Simulation summary

| crystal | space group | method | remark | energy of mixing from BeO and MgO in the P63mc structure [meV/atom] |
|---|---|---|---|---|
| Mg3BeO4 | Cm | MACE-MPA-0 (machine-learned potential) | doubtful: the cell and its end members may not have kept one structure | 103.2 |